Formula	System	Theory	Remark	Base-10 logarithm of the equilibrium fractional coverage of the intact adsorbate at 250 °C, without reactions
a-SiO2 slab with 4.1 surface OH per nm²	(cyclopentadienyl)tris(dimethylamido)hafnium adsorbed on a full inhibitor layer of HCOOH (bound by HCOOH + OH* → CHO2* + H2O; 4.1 per nm²), less one molecule per cell,, 1.45 nm² supercell, gas pressure 10 Pa	transition-state theory on ωB97M-V//r²SCAN+rVV10	not checked against measurements; one patch of a glass that a learned potential made; the slab has a lower form; with estimated vibrations	-5.0